Relaxed structures from a DFT study of interstitial B at the coincidence interface of Si-terminated NiSi2(111) with Ta-terminated WC-type TaN(0001)

They can include metastable forms and reference structures, such as a clean host or a free molecule. Learned potentials proposed many of the starting structures, and made any amorphous part.

A slab (BN36Ni35Si70Ta48), relaxed in r2SCAN with the first 45 atoms held:
190
Lattice="9.52 3.2978 0 -7.616 6.5957 0 0 0 37.73" pbc="T T F"
N -1.901 5.497 13.609
N 4.792 1.668 13.718
N -0.963 2.733 13.705
N 0.956 4.913 13.718
N -4.764 6.067 13.705
N 5.685 6.612 13.718
N 0.023 7.691 13.705
N 0.003 0 13.788
N 1.926 2.192 13.76
N 6.664 3.868 13.76
N 3.811 4.398 13.818
N 2.843 7.133 13.76
Ta -2.244 3.912 15.079
Ta -0.357 5.992 15.079
Ta -3.102 6.586 15.079
Ta 6.405 2.235 15.177
Ta 0.641 3.232 15.177
Ta 4.386 7.726 15.177
Ta -1.255 1.158 15.26
Ta 3.573 2.709 15.299
Ta 5.392 5.036 15.299
Ta 2.468 5.448 15.299
Ta -5.982 7.107 15.26
Ta 1.534 8.226 15.26
Si 0.003 0 17.331
Si 5.538 3.339 17.341
Si 2.03 3.431 17.341
Si 3.864 6.423 17.341
Si -1.952 3.1 17.37
Si -3.952 6.74 17.37
Si 0.2 6.652 17.37
Ni -1.901 5.497 17.716
Ni 0.037 2.179 18.001
Ni -5.744 5.477 18.001
Ni 0.003 8.835 18.001
Ni 3.757 2.242 18.319
Ni 5.705 5.429 18.319
Ni 1.97 5.522 18.319
Si -3.797 4.417 18.76
Si -0.018 4.395 18.76
Si -1.888 7.679 18.76
Si 1.878 1.1 18.882
Si 7.633 4.373 18.882
Si 1.921 7.72 18.882
Si 3.811 4.398 19.055
Si 6.823 5.424 4.487
B -0.933 2.743 4.969
Ta 1.59 0.555 6.507
Ta 3.485 2.757 6.514
Ta 0.643 3.3 6.483
Ta -2.216 3.895 6.472
Ta -5.086 4.421 6.505
Ta 8.288 4.36 6.486
Ta 5.388 4.944 6.516
Ta 2.539 5.488 6.515
Ta -0.311 6.047 6.497
Ta -3.182 6.635 6.503
Ta 1.605 8.21 6.512
Ta -1.26 8.772 6.504
N 4.765 1.652 7.981
N 1.921 2.189 7.992
N -0.944 2.748 7.954
N 6.664 3.847 7.975
N 3.792 4.392 7.992
N 0.961 4.963 7.988
N -1.897 5.518 7.975
N -4.764 6.052 7.97
N -7.596 6.583 7.992
N 5.708 6.596 7.97
N 2.858 7.148 7.987
N 0.004 7.693 7.969
Ta 1.589 0.551 9.405
Ta -1.266 1.096 9.395
Ta 6.351 2.205 9.398
Ta 3.494 2.751 9.412
Ta 0.639 3.297 9.389
Ta -2.221 3.849 9.376
Ta -5.076 4.396 9.398
Ta 5.393 4.947 9.405
Ta 2.542 5.496 9.413
Ta -0.312 6.048 9.386
Ta -3.172 6.599 9.388
Ta 1.591 8.246 9.407
N 4.765 1.661 10.847
N -0.949 2.742 10.837
N 0.961 4.94 10.846
N -1.902 5.497 10.819
N -4.764 6.049 10.845
N 5.707 6.593 10.843
N 0.007 7.7 10.845
N 0.002 0 10.862
N 1.91 2.199 10.86
N 6.667 3.854 10.857
N 3.813 4.399 10.873
N 2.856 7.143 10.861
Ta 1.587 0.554 12.315
Ta 6.357 2.21 12.296
Ta 3.499 2.755 12.329
Ta 0.642 3.287 12.293
Ta -2.225 3.84 12.253
Ta 8.251 4.395 12.312
Ta 5.391 4.95 12.327
Ta 2.544 5.489 12.329
Ta -0.305 6.044 12.257
Ta -3.174 6.607 12.257
Ta 4.433 7.697 12.296
Ta 1.593 8.245 12.316
Si -1.899 5.497 20.216
Si 0.002 2.196 20.357
Si -5.708 5.5 20.358
Si 0.007 8.795 20.358
Si 3.805 2.221 20.545
Si 1.932 5.492 20.546
Si 5.702 5.479 20.546
Ni -3.794 4.44 21.149
Ni -1.866 7.667 21.147
Ni 1.876 1.08 21.218
Ni -0.035 4.38 21.15
Ni 7.652 4.38 21.219
Ni 1.908 7.733 21.213
Ni 3.814 4.396 21.386
Si -1.914 3.3 21.969
Si 1.877 3.287 21.997
Si 5.742 3.271 21.997
Si -7.612 6.595 22.029
Si -3.793 6.609 21.968
Si 0.012 6.58 21.964
Si 3.822 6.631 21.992
Si 1.896 1.088 23.549
Si -3.793 4.424 23.506
Si -0.014 4.387 23.507
Si -1.878 7.675 23.505
Si 1.908 7.713 23.543
Si 3.819 4.398 23.644
Si 7.639 4.393 23.55
Ni -1.914 3.299 24.312
Ni 1.884 3.291 24.325
Ni 5.743 3.271 24.325
Ni -3.797 6.614 24.306
Ni 0.021 6.579 24.297
Ni 3.823 6.633 24.314
Ni -7.612 6.595 24.359
Si -0.01 2.199 25.114
Si 3.811 2.204 25.113
Si -5.699 5.515 25.12
Si -1.898 5.503 25.089
Si 1.92 5.5 25.099
Si 5.712 5.491 25.094
Si 0.016 8.773 25.122
Si 0.009 6.588 26.643
Si -0.001 0.006 26.68
Si -1.902 3.302 26.66
Si 1.902 3.3 26.671
Si 5.727 3.287 26.671
Si -3.803 6.604 26.656
Si 3.824 6.615 26.656
Ni 0.001 2.201 27.422
Ni 3.81 2.204 27.437
Ni -5.705 5.512 27.435
Ni -1.898 5.51 27.397
Ni 1.922 5.507 27.414
Ni 5.709 5.492 27.401
Ni 0.008 8.776 27.438
Si 1.891 1.116 28.242
Si -3.785 4.393 28.208
Si -0.009 4.399 28.206
Si 3.826 4.41 28.235
Si 7.616 4.41 28.213
Si -1.901 7.68 28.241
Si 1.917 7.698 28.23
Si 3.816 2.198 29.811
Si -5.71 5.504 29.8
Si -1.898 5.473 29.837
Si 1.924 5.507 29.789
Si 5.745 5.505 29.839
Si 0.011 8.777 29.801
Si -0.018 2.218 29.851
Ni 7.624 4.346 30.44
Ni -3.838 4.416 30.436
Ni 0.049 4.43 30.434
Ni 1.934 1.086 30.508
Ni 3.79 4.387 30.5
Ni -1.895 7.723 30.506
Ni 1.917 7.696 30.512
Si -0.007 0.024 31.204
Si 1.881 3.302 31.204
Si 5.728 3.323 31.208
Si -3.786 6.57 31.213
Si -0.005 6.577 31.206
Si 3.846 6.596 31.2

A slab (N36Ni35Si70Ta48), relaxed in r2SCAN with the first 45 atoms held:
189
Lattice="9.52 3.2978 0 -7.616 6.5957 0 0 0 37.73" pbc="T T F"
N -1.901 5.497 13.609
N 4.792 1.668 13.718
N -0.963 2.733 13.705
N 0.956 4.913 13.718
N -4.764 6.067 13.705
N 5.685 6.612 13.718
N 0.023 7.691 13.705
N 0.003 0 13.788
N 1.926 2.192 13.76
N 6.664 3.868 13.76
N 3.811 4.398 13.818
N 2.843 7.133 13.76
Ta -2.244 3.912 15.079
Ta -0.357 5.992 15.079
Ta -3.102 6.586 15.079
Ta 6.405 2.235 15.177
Ta 0.641 3.232 15.177
Ta 4.386 7.726 15.177
Ta -1.255 1.158 15.26
Ta 3.573 2.709 15.299
Ta 5.392 5.036 15.299
Ta 2.468 5.448 15.299
Ta -5.982 7.107 15.26
Ta 1.534 8.226 15.26
Si 0.003 0 17.331
Si 5.538 3.339 17.341
Si 2.03 3.431 17.341
Si 3.864 6.423 17.341
Si -1.952 3.1 17.37
Si -3.952 6.74 17.37
Si 0.2 6.652 17.37
Ni -1.901 5.497 17.716
Ni 0.037 2.179 18.001
Ni -5.744 5.477 18.001
Ni 0.003 8.835 18.001
Ni 3.757 2.242 18.319
Ni 5.705 5.429 18.319
Ni 1.97 5.522 18.319
Si -3.797 4.417 18.76
Si -0.018 4.395 18.76
Si -1.888 7.679 18.76
Si 1.878 1.1 18.882
Si 7.633 4.373 18.882
Si 1.921 7.72 18.882
Si 3.811 4.398 19.055
Si 6.974 5.471 4.547
Ta -1.241 1.079 6.495
Ta 3.477 2.753 6.511
Ta 0.646 3.301 6.512
Ta -2.213 3.874 6.482
Ta -5.081 4.403 6.511
Ta 5.364 4.937 6.498
Ta 2.53 5.487 6.51
Ta -0.318 6.064 6.499
Ta -3.16 6.611 6.499
Ta -6.018 7.132 6.509
Ta 1.607 8.244 6.509
Ta -1.268 8.79 6.51
N 4.764 1.65 7.974
N 1.911 2.202 7.979
N -0.944 2.749 7.967
N -3.811 3.3 7.968
N 6.666 3.846 7.972
N 3.795 4.393 7.986
N 0.961 4.946 7.975
N -1.898 5.513 7.966
N -4.763 6.048 7.974
N -7.601 6.586 7.982
N 2.856 7.148 7.979
N 0.002 7.695 7.973
Ta 1.589 0.552 9.405
Ta -1.266 1.099 9.399
Ta 6.351 2.203 9.398
Ta 3.495 2.75 9.409
Ta 0.639 3.297 9.399
Ta -2.22 3.847 9.38
Ta -5.077 4.397 9.399
Ta 5.395 4.947 9.404
Ta 2.543 5.497 9.409
Ta -0.311 6.046 9.386
Ta -3.172 6.598 9.386
Ta 1.59 8.246 9.405
N 4.765 1.659 10.844
N -0.949 2.742 10.84
N 0.963 4.941 10.845
N -1.901 5.497 10.818
N -4.764 6.049 10.842
N 5.707 6.592 10.842
N 0.008 7.7 10.842
N 0.003 0.001 10.86
N 1.912 2.198 10.858
N 6.666 3.855 10.856
N 3.811 4.398 10.868
N 2.855 7.143 10.858
Ta 1.588 0.554 12.316
Ta 6.357 2.21 12.296
Ta 3.499 2.755 12.329
Ta 0.643 3.287 12.296
Ta -2.226 3.84 12.256
Ta 8.251 4.395 12.314
Ta 5.39 4.949 12.327
Ta 2.544 5.49 12.329
Ta -0.305 6.044 12.257
Ta -3.173 6.606 12.258
Ta 4.433 7.697 12.296
Ta 1.593 8.245 12.316
Si -1.9 5.498 20.216
Si 0.001 2.197 20.357
Si -5.709 5.501 20.358
Si 0.006 8.796 20.358
Si 3.803 2.222 20.546
Si 1.93 5.493 20.547
Si 5.7 5.48 20.546
Ni -3.795 4.442 21.149
Ni -1.868 7.668 21.147
Ni 1.874 1.082 21.218
Ni -0.037 4.381 21.15
Ni 7.65 4.381 21.22
Ni 1.906 7.735 21.214
Ni 3.812 4.398 21.387
Si 0.002 0.002 22.03
Si -1.916 3.302 21.97
Si 1.875 3.289 21.998
Si 5.741 3.273 21.998
Si -3.795 6.611 21.969
Si 0.01 6.581 21.965
Si 3.82 6.633 21.993
Si 1.893 1.091 23.55
Si -3.796 4.427 23.507
Si -0.017 4.39 23.508
Si -1.881 7.678 23.506
Si 1.905 7.716 23.544
Si 3.816 4.401 23.645
Si 7.636 4.396 23.551
Ni -1.917 3.302 24.313
Ni 1.88 3.294 24.327
Ni 5.74 3.274 24.326
Ni -3.8 6.618 24.308
Ni 0.017 6.582 24.298
Ni 3.819 6.636 24.316
Ni 0 0.002 24.361
Si -0.013 2.202 25.116
Si 3.808 2.207 25.115
Si -5.702 5.519 25.122
Si -1.901 5.506 25.09
Si 1.916 5.503 25.101
Si 5.709 5.494 25.095
Si 0.012 8.776 25.123
Si 0.004 6.592 26.644
Si -0.005 0.01 26.681
Si -1.906 3.306 26.662
Si 1.897 3.304 26.673
Si 5.723 3.291 26.672
Si -3.808 6.608 26.658
Si 3.82 6.619 26.657
Ni -0.003 2.205 27.424
Ni 3.806 2.208 27.439
Ni -5.71 5.516 27.438
Ni -1.902 5.514 27.4
Ni 1.918 5.511 27.416
Ni 5.705 5.495 27.403
Ni 0.004 8.78 27.439
Si 1.886 1.12 28.245
Si -3.79 4.397 28.21
Si -0.013 4.403 28.208
Si 3.821 4.414 28.237
Si 7.611 4.414 28.215
Si -1.906 7.684 28.243
Si 1.912 7.702 28.232
Si 3.811 2.203 29.814
Si -5.715 5.508 29.802
Si -1.903 5.478 29.839
Si 1.919 5.511 29.791
Si 5.739 5.509 29.841
Si 0.006 8.782 29.803
Si -0.022 2.222 29.852
Ni -3.841 4.42 30.439
Ni 0.043 4.435 30.437
Ni 7.619 4.352 30.443
Ni 1.929 1.09 30.511
Ni 3.785 4.392 30.503
Ni -1.9 7.728 30.509
Ni 1.912 7.7 30.515
Si -0.012 0.029 31.207
Si 1.875 3.306 31.206
Si 5.723 3.328 31.211
Si -3.79 6.575 31.215
Si -0.01 6.581 31.208
Si 3.841 6.601 31.203

A slab (BN36Ni35Si70Ta48), relaxed in r2SCAN with the first 45 atoms held:
190
Lattice="9.52 3.2978 0 -7.616 6.5957 0 0 0 37.73" pbc="T T F"
N -1.901 5.497 13.609
N 4.792 1.668 13.718
N -0.963 2.733 13.705
N 0.956 4.913 13.718
N -4.764 6.067 13.705
N 5.685 6.612 13.718
N 0.023 7.691 13.705
N 0.003 0 13.788
N 1.926 2.192 13.76
N 6.664 3.868 13.76
N 3.811 4.398 13.818
N 2.843 7.133 13.76
Ta -2.244 3.912 15.079
Ta -0.357 5.992 15.079
Ta -3.102 6.586 15.079
Ta 6.405 2.235 15.177
Ta 0.641 3.232 15.177
Ta 4.386 7.726 15.177
Ta -1.255 1.158 15.26
Ta 3.573 2.709 15.299
Ta 5.392 5.036 15.299
Ta 2.468 5.448 15.299
Ta -5.982 7.107 15.26
Ta 1.534 8.226 15.26
Si 0.003 0 17.331
Si 5.538 3.339 17.341
Si 2.03 3.431 17.341
Si 3.864 6.423 17.341
Si -1.952 3.1 17.37
Si -3.952 6.74 17.37
Si 0.2 6.652 17.37
Ni -1.901 5.497 17.716
Ni 0.037 2.179 18.001
Ni -5.744 5.477 18.001
Ni 0.003 8.835 18.001
Ni 3.757 2.242 18.319
Ni 5.705 5.429 18.319
Ni 1.97 5.522 18.319
Si -3.797 4.417 18.76
Si -0.018 4.395 18.76
Si -1.888 7.679 18.76
Si 1.878 1.1 18.882
Si 7.633 4.373 18.882
Si 1.921 7.72 18.882
Si 3.811 4.398 19.055
Si 5.707 6.59 4.573
Ta 1.558 0.567 6.514
Ta -1.289 1.119 6.501
Ta 3.495 2.716 6.515
Ta 0.667 3.317 6.511
Ta -2.188 3.859 6.48
Ta -5.101 4.42 6.488
Ta 5.391 4.914 6.493
Ta 2.571 5.507 6.503
Ta -0.278 6.051 6.504
Ta -3.178 6.57 6.492
Ta 1.571 8.274 6.513
Ta -1.28 8.766 6.511
N -0.009 0.012 7.981
N 1.909 2.2 7.989
N -0.937 2.745 7.982
N -3.808 3.297 7.953
N 6.67 3.839 7.989
N 3.804 4.389 7.992
N 0.974 4.952 7.975
N -1.893 5.506 7.974
N -4.765 6.059 7.983
N 2.847 7.148 7.989
N 0.005 7.698 7.983
N -2.856 8.234 7.975
Ta 1.586 0.552 9.406
Ta -1.269 1.101 9.402
Ta 6.35 2.2 9.4
Ta 3.494 2.749 9.41
Ta 0.641 3.298 9.4
Ta -2.219 3.847 9.376
Ta -5.078 4.399 9.39
Ta 5.396 4.946 9.399
Ta 2.546 5.497 9.406
Ta -0.31 6.047 9.387
Ta -3.172 6.596 9.383
Ta 1.589 8.248 9.406
N 4.764 1.657 10.848
N -0.948 2.743 10.843
N 0.965 4.942 10.848
N -1.901 5.496 10.819
N -4.765 6.049 10.843
N 5.706 6.593 10.84
N 0.008 7.701 10.845
N 0.001 0.003 10.865
N 1.912 2.198 10.861
N 6.665 3.854 10.859
N 3.812 4.398 10.87
N 2.855 7.144 10.859
Ta 1.587 0.554 12.316
Ta 6.357 2.21 12.296
Ta 3.5 2.755 12.328
Ta 0.643 3.287 12.296
Ta -2.226 3.841 12.254
Ta 8.25 4.395 12.315
Ta 5.39 4.95 12.325
Ta 2.544 5.49 12.328
Ta -0.304 6.044 12.257
Ta -3.174 6.606 12.257
Ta 4.433 7.697 12.293
Ta 1.594 8.245 12.316
Si -1.9 5.497 20.215
Si 0.002 2.197 20.357
Si -5.708 5.499 20.358
Si 0.006 8.795 20.358
Si 3.804 2.221 20.545
Si 1.931 5.493 20.546
Si 5.701 5.478 20.546
Ni -1.868 7.667 21.147
Ni 1.874 1.08 21.217
Ni -3.796 4.439 21.15
Ni -0.037 4.382 21.151
Ni 7.653 4.379 21.22
Ni 1.907 7.733 21.216
Ni 3.812 4.396 21.386
Si -1.916 3.3 21.97
Si 1.874 3.287 21.996
Si 5.741 3.272 21.996
Si -7.612 6.595 22.032
Si -3.795 6.608 21.966
Si 0.009 6.581 21.966
Si 3.819 6.629 21.995
Si 1.896 1.088 23.546
Si -3.798 4.422 23.507
Si -0.019 4.391 23.508
Si -1.882 7.677 23.503
Si 1.905 7.713 23.545
Si 3.814 4.397 23.642
Si 7.64 4.392 23.55
Ni -1.917 3.297 24.315
Ni 1.877 3.29 24.325
Ni 5.742 3.273 24.325
Ni -3.798 6.612 24.307
Ni 0.014 6.584 24.306
Ni 3.817 6.627 24.324
Ni -7.61 6.595 24.367
Si -0.014 2.199 25.12
Si 3.808 2.203 25.1
Si -5.699 5.511 25.122
Si -1.902 5.502 25.093
Si 1.91 5.499 25.101
Si 5.709 5.49 25.098
Si 0.013 8.778 25.122
Si -3.804 6.602 26.647
Si 0.004 6.597 26.646
Si -1.905 3.299 26.654
Si 1.897 3.295 26.661
Si 5.723 3.285 26.661
Si -7.608 6.593 26.681
Si 3.81 6.605 26.66
Ni -0.002 2.198 27.444
Ni 3.808 2.201 27.426
Ni -5.7 5.5 27.449
Ni -1.901 5.504 27.42
Ni 1.907 5.5 27.428
Ni 5.708 5.488 27.423
Ni 0.009 8.784 27.449
Si 1.905 1.101 28.227
Si -3.8 4.395 28.2
Si 0.001 4.4 28.2
Si 3.806 4.397 28.219
Si 7.614 4.391 28.205
Si -1.903 7.695 28.222
Si 1.914 7.694 28.234
Si -0.013 2.199 29.829
Si 3.812 2.194 29.809
Si -5.683 5.476 29.821
Si -1.895 5.48 29.816
Si 1.884 5.486 29.811
Si 5.726 5.499 29.818
Si 0.012 8.81 29.822
Ni 1.914 1.081 30.504
Ni -3.727 4.352 30.465
Ni -0.063 4.354 30.465
Ni 3.793 4.396 30.496
Ni 7.614 4.47 30.47
Ni -1.891 7.703 30.499
Ni 1.913 7.69 30.52
B -1.9 3.294 30.661
Si -0.02 0.019 31.227
Si 1.874 3.294 31.218
Si 5.726 3.324 31.218
Si -3.784 6.562 31.224
Si -0.005 6.562 31.227
Si 3.847 6.599 31.222

A slab (N36Ni35Si70Ta48), relaxed in r2SCAN with the first 45 atoms held:
189
Lattice="9.52 3.2978 0 -7.616 6.5957 0 0 0 37.73" pbc="T T F"
N -1.901 5.497 13.609
N 4.792 1.668 13.718
N -0.963 2.733 13.705
N 0.956 4.913 13.718
N -4.764 6.067 13.705
N 5.685 6.612 13.718
N 0.023 7.691 13.705
N 0.003 0 13.788
N 1.926 2.192 13.76
N 6.664 3.868 13.76
N 3.811 4.398 13.818
N 2.843 7.133 13.76
Ta -2.244 3.912 15.079
Ta -0.357 5.992 15.079
Ta -3.102 6.586 15.079
Ta 6.405 2.235 15.177
Ta 0.641 3.232 15.177
Ta 4.386 7.726 15.177
Ta -1.255 1.158 15.26
Ta 3.573 2.709 15.299
Ta 5.392 5.036 15.299
Ta 2.468 5.448 15.299
Ta -5.982 7.107 15.26
Ta 1.534 8.226 15.26
Si 0.003 0 17.331
Si 5.538 3.339 17.341
Si 2.03 3.431 17.341
Si 3.864 6.423 17.341
Si -1.952 3.1 17.37
Si -3.952 6.74 17.37
Si 0.2 6.652 17.37
Ni -1.901 5.497 17.716
Ni 0.037 2.179 18.001
Ni -5.744 5.477 18.001
Ni 0.003 8.835 18.001
Ni 3.757 2.242 18.319
Ni 5.705 5.429 18.319
Ni 1.97 5.522 18.319
Si -3.797 4.417 18.76
Si -0.018 4.395 18.76
Si -1.888 7.679 18.76
Si 1.878 1.1 18.882
Si 7.633 4.373 18.882
Si 1.921 7.72 18.882
Si 3.811 4.398 19.055
Si 5.707 6.59 4.573
Ta 1.558 0.567 6.514
Ta -1.289 1.119 6.501
Ta 3.495 2.716 6.515
Ta 0.667 3.317 6.511
Ta -2.188 3.859 6.48
Ta -5.101 4.42 6.488
Ta 5.391 4.914 6.493
Ta 2.571 5.507 6.503
Ta -0.278 6.051 6.504
Ta -3.178 6.57 6.492
Ta 1.571 8.274 6.513
Ta -1.28 8.766 6.511
N -0.009 0.012 7.981
N 1.909 2.2 7.989
N -0.937 2.745 7.982
N -3.808 3.297 7.952
N 6.67 3.839 7.989
N 3.804 4.389 7.992
N 0.974 4.952 7.975
N -1.893 5.506 7.974
N -4.765 6.059 7.983
N 2.847 7.148 7.989
N 0.005 7.698 7.983
N -2.856 8.234 7.975
Ta 1.586 0.552 9.406
Ta -1.269 1.101 9.402
Ta 6.349 2.2 9.4
Ta 3.494 2.749 9.41
Ta 0.641 3.298 9.4
Ta -2.219 3.847 9.376
Ta -5.078 4.399 9.39
Ta 5.395 4.946 9.399
Ta 2.546 5.497 9.406
Ta -0.31 6.047 9.387
Ta -3.172 6.596 9.383
Ta 1.589 8.248 9.406
N 4.764 1.657 10.848
N -0.948 2.743 10.843
N 0.965 4.943 10.848
N -1.901 5.496 10.819
N -4.765 6.049 10.843
N 5.706 6.593 10.84
N 0.008 7.701 10.845
N 0.001 0.003 10.865
N 1.912 2.198 10.861
N 6.665 3.854 10.859
N 3.812 4.398 10.87
N 2.855 7.144 10.859
Ta 1.587 0.554 12.316
Ta 6.356 2.21 12.296
Ta 3.499 2.755 12.328
Ta 0.643 3.287 12.296
Ta -2.226 3.841 12.254
Ta 8.25 4.395 12.315
Ta 5.39 4.95 12.325
Ta 2.544 5.49 12.328
Ta -0.304 6.044 12.257
Ta -3.174 6.606 12.257
Ta 4.433 7.697 12.293
Ta 1.594 8.245 12.316
Si -1.899 5.497 20.216
Si 0.002 2.196 20.357
Si -5.708 5.5 20.358
Si 0.006 8.795 20.358
Si 3.804 2.22 20.545
Si 1.931 5.492 20.546
Si 5.701 5.478 20.546
Ni -3.795 4.44 21.149
Ni -1.867 7.667 21.147
Ni 1.875 1.08 21.218
Ni -0.036 4.38 21.15
Ni 7.651 4.38 21.219
Ni 1.907 7.733 21.213
Ni 3.813 4.396 21.387
Si -1.915 3.3 21.97
Si 1.876 3.287 21.997
Si 5.741 3.271 21.997
Si -7.613 6.595 22.029
Si -3.795 6.609 21.968
Si 0.011 6.579 21.964
Si 3.821 6.631 21.992
Si 1.894 1.088 23.549
Si -3.795 4.424 23.506
Si -0.016 4.387 23.507
Si -1.879 7.675 23.505
Si 1.906 7.713 23.543
Si 3.817 4.398 23.644
Si 7.638 4.393 23.55
Ni -1.916 3.299 24.312
Ni 1.882 3.29 24.325
Ni 5.742 3.27 24.325
Ni -3.799 6.614 24.306
Ni 0.019 6.579 24.297
Ni 3.821 6.633 24.314
Ni -7.614 6.594 24.359
Si -0.012 2.199 25.115
Si 3.809 2.203 25.113
Si -5.7 5.515 25.12
Si -1.9 5.503 25.089
Si 1.918 5.5 25.099
Si 5.71 5.491 25.094
Si 0.014 8.772 25.122
Si 0.006 6.587 26.643
Si -0.003 0.006 26.68
Si -1.904 3.302 26.66
Si 1.899 3.3 26.672
Si 5.724 3.286 26.671
Si -3.806 6.604 26.656
Si 3.822 6.614 26.656
Ni -0.001 2.201 27.422
Ni 3.808 2.203 27.437
Ni -5.708 5.512 27.435
Ni -1.9 5.51 27.397
Ni 1.92 5.506 27.414
Ni 5.707 5.491 27.401
Ni 0.006 8.776 27.438
Si 1.888 1.116 28.243
Si -3.788 4.392 28.208
Si -0.011 4.399 28.206
Si 3.823 4.41 28.235
Si 7.613 4.41 28.213
Si -1.904 7.679 28.241
Si 1.914 7.698 28.23
Si 3.813 2.198 29.811
Si -5.713 5.504 29.8
Si -1.901 5.472 29.837
Si 1.921 5.506 29.788
Si 5.742 5.504 29.84
Si 0.008 8.777 29.801
Si -0.021 2.218 29.851
Ni 7.622 4.346 30.441
Ni -3.84 4.415 30.437
Ni 0.047 4.43 30.434
Ni 1.931 1.085 30.508
Ni 3.787 4.387 30.5
Ni -1.897 7.723 30.507
Ni 1.915 7.695 30.512
Si -0.009 0.023 31.204
Si 1.878 3.301 31.204
Si 5.726 3.322 31.209
Si -3.788 6.57 31.213
Si -0.008 6.577 31.206
Si 3.843 6.596 31.2
